| Formula | Space group | Functional | Result |
|---|---|---|---|
| TiSI | Pmmn | r2SCAN+rVV10 | magnetization M 0.00 μ_B/atom |
| HfZr2Rh | I-42m | DFT (r2SCAN) | volume per atom 20.4 A^3/atom |
| copper germanium telluride (Cu2GeTe3) | Cc | DFT (r2SCAN) | magnetization M 0.00 μ_B/atom |
| SrPd5Sb3 | Cmcm | DFT (r2SCAN) | magnetization M 0.00 μ_B/atom |